{"formula": "tetragonal W3Al4", "sg": "I4/mmm, No. 139", "xc": "SevenNet-0 (machine-learned potential)", "C44 [GPa]": 43.21, "Poisson's ratio from the Hill-averaged bulk and shear moduli": 0.418}
{"formula": "hexagonal Sr3Ca3As4P2", "sg": "P-62m, No. 189", "xc": "PBEsol", "C44 [GPa]": 30.47, "ω_max(Γ) of the simulation cell [1/cm]": 350.1, "E_mix (ref. Ca3As2P and Sr3As2P, both P-62m) [meV/atom]": 12.99, "Poisson's ratio from the Hill-averaged bulk and shear moduli": 0.259, "longitudinal acoustic velocity (polycrystalline average) [km s⁻¹]": 4.742, "transverse sound velocity v_t of the polycrystalline aggregate [km s⁻¹]": 2.705}
{"formula": "trigonal HgCd5S2Te4", "sg": "P3m1, No. 156", "xc": "PET-MAD-S 1.6 (machine-learned potential)", "C44 [GPa]": 9.32, "Poisson's ratio from the Hill-averaged bulk and shear moduli": 0.368, "longitudinal acoustic velocity (polycrystalline average) [km s⁻¹]": 3.193, "transverse sound velocity v_t of the polycrystalline aggregate [km s⁻¹]": 1.459, "elastic Debye temperature θ_D [K]": 154.5}
{"formula": "tetragonal ScCuTe2", "sg": "P-42_1m, No. 113", "xc": "MACE-MPA-0 (machine-learned potential)", "C44 [GPa]": 28.17, "Poisson's ratio from the Hill-averaged bulk and shear moduli": 0.282, "longitudinal acoustic velocity (polycrystalline average) [km s⁻¹]": 3.617, "transverse sound velocity v_t of the polycrystalline aggregate [km s⁻¹]": 1.992, "elastic Debye temperature θ_D [K]": 224.9}
{"formula": "cubic PtZnSi", "sg": "F-43m, No. 216", "xc": "PBEsol", "C44 [GPa]": 16.86, "unscreened plasma energy averaged over polarisation directions [eV]": 8.203, "ρ × λ (directional average) [10⁻¹⁶ Ω m²]": 7.765, "Poisson's ratio from the Hill-averaged bulk and shear moduli": 0.458, "longitudinal acoustic velocity (polycrystalline average) [km s⁻¹]": 4.152, "transverse sound velocity v_t of the polycrystalline aggregate [km s⁻¹]": 1.160}
{"formula": "tetragonal Sc2AgSi2", "sg": "P4/mbm, No. 127", "xc": "PET-OMAD-S (machine-learned potential)", "C44 [GPa]": 88.02, "Poisson's ratio from the Hill-averaged bulk and shear moduli": 0.209, "longitudinal acoustic velocity (polycrystalline average) [km s⁻¹]": 6.218, "transverse sound velocity v_t of the polycrystalline aggregate [km s⁻¹]": 3.769, "elastic Debye temperature θ_D [K]": 480.2}
{"formula": "rhombohedral MgZn3SeTe3", "sg": "R3m, No. 160", "xc": "PET-MAD-S 1.6+D3(BJ) (machine-learned potential)", "C44 [GPa]": 17.98, "Poisson's ratio from the Hill-averaged bulk and shear moduli": 0.310, "longitudinal acoustic velocity (polycrystalline average) [km s⁻¹]": 3.900, "transverse sound velocity v_t of the polycrystalline aggregate [km s⁻¹]": 2.047, "elastic Debye temperature θ_D [K]": 225.7}
{"formula": "trigonal Hg2ZnSSe2", "sg": "P3m1, No. 156", "xc": "Stillinger-Weber (force field)", "C44 [GPa]": 21.66, "Poisson's ratio from the Hill-averaged bulk and shear moduli": 0.332, "longitudinal acoustic velocity (polycrystalline average) [km s⁻¹]": 3.661, "transverse sound velocity v_t of the polycrystalline aggregate [km s⁻¹]": 1.836, "elastic Debye temperature θ_D [K]": 209.1}
{"formula": "TaV2C3", "sg": "P-6m2", "xc": "SevenNet-l3i5 (machine-learned potential)", "C44 [GPa]": 122.5, "Poisson's ratio from the Hill-averaged bulk and shear moduli": 0.284, "longitudinal acoustic velocity (polycrystalline average) [km s⁻¹]": 7.434, "transverse sound velocity v_t of the polycrystalline aggregate [km s⁻¹]": 4.082, "elastic Debye temperature θ_D [K]": 632.0}
{"formula": "BaLa2Ag3", "sg": "P4/mmm", "xc": "PET-OMat-S (machine-learned potential)", "C44 [GPa]": 13.72, "Poisson's ratio from the Hill-averaged bulk and shear moduli": 0.317, "longitudinal acoustic velocity (polycrystalline average) [km s⁻¹]": 2.887, "transverse sound velocity v_t of the polycrystalline aggregate [km s⁻¹]": 1.495, "elastic Debye temperature θ_D [K]": 159.8}
{"formula": "tetragonal SrMnRuP2", "sg": "I-4m2, No. 119", "xc": "PET-OMat-S (machine-learned potential)", "remark": "not the ground state", "C44 [GPa]": 35.04, "Poisson's ratio from the Hill-averaged bulk and shear moduli": 0.283, "longitudinal acoustic velocity (polycrystalline average) [km s⁻¹]": 4.515, "transverse sound velocity v_t of the polycrystalline aggregate [km s⁻¹]": 2.484, "elastic Debye temperature θ_D [K]": 314.1}
{"formula": "Ca2MnO3", "sg": "P-3m1", "xc": "rigid-ion Morse (force field)", "C44 [GPa]": 82.63, "Poisson's ratio from the Hill-averaged bulk and shear moduli": 0.274, "longitudinal acoustic velocity (polycrystalline average) [km s⁻¹]": 7.225, "transverse sound velocity v_t of the polycrystalline aggregate [km s⁻¹]": 4.034, "elastic Debye temperature θ_D [K]": 572.3}
{"formula": "Ba2Mg2O2SeTe", "sg": "P3m1", "xc": "SevenNet-0 (machine-learned potential)", "C44 [GPa]": 21.98, "Poisson's ratio from the Hill-averaged bulk and shear moduli": 0.325, "longitudinal acoustic velocity (polycrystalline average) [km s⁻¹]": 4.125, "transverse sound velocity v_t of the polycrystalline aggregate [km s⁻¹]": 2.102, "elastic Debye temperature θ_D [K]": 234.8}
{"formula": "trigonal NbWC", "sg": "P3m1, No. 156", "xc": "PET-MAD-S 1.6 (machine-learned potential)", "C44 [GPa]": 86.56, "Poisson's ratio from the Hill-averaged bulk and shear moduli": 0.315, "longitudinal acoustic velocity (polycrystalline average) [km s⁻¹]": 5.796, "transverse sound velocity v_t of the polycrystalline aggregate [km s⁻¹]": 3.012, "elastic Debye temperature θ_D [K]": 424.7}
{"formula": "trigonal SrMgCd2Zn2", "sg": "P-3m1, No. 164", "xc": "PET-OMAD-S (machine-learned potential)", "C44 [GPa]": 22.53, "Poisson's ratio from the Hill-averaged bulk and shear moduli": 0.258, "longitudinal acoustic velocity (polycrystalline average) [km s⁻¹]": 3.695, "transverse sound velocity v_t of the polycrystalline aggregate [km s⁻¹]": 2.110, "elastic Debye temperature θ_D [K]": 247.1}
{"formula": "cubic Zn2Si", "sg": "Fm-3m, No. 225", "xc": "HSE12s", "C44 [GPa]": 43.01, "Poisson's ratio from the Hill-averaged bulk and shear moduli": 0.297, "longitudinal acoustic velocity (polycrystalline average) [km s⁻¹]": 4.902, "transverse sound velocity v_t of the polycrystalline aggregate [km s⁻¹]": 2.635, "elastic Debye temperature θ_D [K]": 338.3}
{"formula": "rhombohedral BaAuZn2", "sg": "R-3m, No. 166", "xc": "PET-OMAD-S (machine-learned potential)", "C44 [GPa]": 10.34, "Poisson's ratio from the Hill-averaged bulk and shear moduli": 0.368, "longitudinal acoustic velocity (polycrystalline average) [km s⁻¹]": 2.936, "transverse sound velocity v_t of the polycrystalline aggregate [km s⁻¹]": 1.342, "elastic Debye temperature θ_D [K]": 156.1}
{"formula": "rhombohedral AgCuAl2", "sg": "R3m, No. 160", "xc": "PET-OMat-S (machine-learned potential)", "C44 [GPa]": 31.70, "Poisson's ratio from the Hill-averaged bulk and shear moduli": 0.383, "longitudinal acoustic velocity (polycrystalline average) [km s⁻¹]": 4.642, "transverse sound velocity v_t of the polycrystalline aggregate [km s⁻¹]": 2.025, "elastic Debye temperature θ_D [K]": 274.8}
{"formula": "tetragonal PbTe3", "sg": "P4/mmm, No. 123", "xc": "SevenNet-0 (machine-learned potential)", "C44 [GPa]": 6.01, "Poisson's ratio from the Hill-averaged bulk and shear moduli": 0.346, "longitudinal acoustic velocity (polycrystalline average) [km s⁻¹]": 2.893, "transverse sound velocity v_t of the polycrystalline aggregate [km s⁻¹]": 1.403, "elastic Debye temperature θ_D [K]": 144.8}
{"formula": "Pb3GeO8", "sg": "R-3", "xc": "PBEsol", "C44 [GPa]": 54.13, "Poisson's ratio from the Hill-averaged bulk and shear moduli": 0.319, "longitudinal acoustic velocity (polycrystalline average) [km s⁻¹]": 5.191, "transverse sound velocity v_t of the polycrystalline aggregate [km s⁻¹]": 2.678, "elastic Debye temperature θ_D [K]": 392.2}
{"formula": "tetragonal Rb2CaMgAs2", "sg": "P-4m2, No. 115", "xc": "PET-OMat-S (machine-learned potential)", "C44 [GPa]": 9.43, "Poisson's ratio from the Hill-averaged bulk and shear moduli": 0.235, "longitudinal acoustic velocity (polycrystalline average) [km s⁻¹]": 3.505, "transverse sound velocity v_t of the polycrystalline aggregate [km s⁻¹]": 2.062, "elastic Debye temperature θ_D [K]": 213.2}
{"formula": "tetragonal MgZn2WN4", "sg": "I-42m, No. 121", "xc": "PET-OMat-S (machine-learned potential)", "C44 [GPa]": 78.02, "Poisson's ratio from the Hill-averaged bulk and shear moduli": 0.302, "longitudinal acoustic velocity (polycrystalline average) [km s⁻¹]": 5.740, "transverse sound velocity v_t of the polycrystalline aggregate [km s⁻¹]": 3.055, "elastic Debye temperature θ_D [K]": 434.8}
{"formula": "tetragonal cadmium thioindate", "sg": "I-4, No. 82", "xc": "PET-OMAD-S (machine-learned potential)", "C44 [GPa]": 24.11, "Poisson's ratio from the Hill-averaged bulk and shear moduli": 0.262, "longitudinal acoustic velocity (polycrystalline average) [km s⁻¹]": 3.427, "transverse sound velocity v_t of the polycrystalline aggregate [km s⁻¹]": 1.946, "elastic Debye temperature θ_D [K]": 219.4, "experiment": "CdIn2S4 (phase not stated): Debye temperature 308 K (70 K, calorimetric, effective value at the stated temperature)"}
{"formula": "rhombohedral HgGa4As4Se", "sg": "R3m, No. 160", "xc": "PBEsol", "C44 [GPa]": 30.50, "Poisson's ratio from the Hill-averaged bulk and shear moduli": 0.271, "longitudinal acoustic velocity (polycrystalline average) [km s⁻¹]": 4.305, "transverse sound velocity v_t of the polycrystalline aggregate [km s⁻¹]": 2.413, "elastic Debye temperature θ_D [K]": 278.4}
{"formula": "hexagonal TaRhPt", "sg": "P6_3/mmc, No. 194", "xc": "PET-OMat-S (machine-learned potential)", "C44 [GPa]": 43.20, "Poisson's ratio from the Hill-averaged bulk and shear moduli": 0.382, "longitudinal acoustic velocity (polycrystalline average) [km s⁻¹]": 4.438, "transverse sound velocity v_t of the polycrystalline aggregate [km s⁻¹]": 1.938, "elastic Debye temperature θ_D [K]": 258.4}
{"formula": "tetragonal OsGaTl", "sg": "I4mm, No. 107", "xc": "PET-OMat-S (machine-learned potential)", "C44 [GPa]": 28.99, "Poisson's ratio from the Hill-averaged bulk and shear moduli": 0.299, "longitudinal acoustic velocity (polycrystalline average) [km s⁻¹]": 3.132, "transverse sound velocity v_t of the polycrystalline aggregate [km s⁻¹]": 1.676, "elastic Debye temperature θ_D [K]": 210.9}
{"formula": "InVO2", "sg": "R-3m", "xc": "PET-OMat-S (machine-learned potential)", "C44 [GPa]": 34.54, "Poisson's ratio from the Hill-averaged bulk and shear moduli": 0.356, "longitudinal acoustic velocity (polycrystalline average) [km s⁻¹]": 5.259, "transverse sound velocity v_t of the polycrystalline aggregate [km s⁻¹]": 2.483, "elastic Debye temperature θ_D [K]": 347.6}
{"formula": "hexagonal FeGa2Al6", "sg": "P-62m, No. 189", "xc": "PET-OMat-S (machine-learned potential)", "C44 [GPa]": 21.93, "Poisson's ratio from the Hill-averaged bulk and shear moduli": 0.335, "longitudinal acoustic velocity (polycrystalline average) [km s⁻¹]": 5.441, "transverse sound velocity v_t of the polycrystalline aggregate [km s⁻¹]": 2.713, "elastic Debye temperature θ_D [K]": 360.1}
{"formula": "tetragonal SbGaO2S", "sg": "P4mm, No. 99", "xc": "vdW-DF2", "C44 [GPa]": -51.29}
{"formula": "TiMoHfC3", "sg": "P3m1", "xc": "PET-OMat-S (machine-learned potential)", "C44 [GPa]": 70.44, "Poisson's ratio from the Hill-averaged bulk and shear moduli": 0.359, "longitudinal acoustic velocity (polycrystalline average) [km s⁻¹]": 5.724, "transverse sound velocity v_t of the polycrystalline aggregate [km s⁻¹]": 2.683, "elastic Debye temperature θ_D [K]": 375.3}
{"formula": "rhombohedral Ga7P5As2", "sg": "R3m, No. 160", "xc": "PET-OMat-S (machine-learned potential)", "C44 [GPa]": 40.58, "Poisson's ratio from the Hill-averaged bulk and shear moduli": 0.234, "Vickers hardness (empirical model) [GPa]": 6.904, "longitudinal acoustic velocity (polycrystalline average) [km s⁻¹]": 5.505, "transverse sound velocity v_t of the polycrystalline aggregate [km s⁻¹]": 3.246, "elastic Debye temperature θ_D [K]": 384.1}
{"formula": "BaRuFeSe6", "sg": "P312", "xc": "PBEsol", "C44 [GPa]": -4.36, "max. atomic spin moment m_s [μB]": 1.427}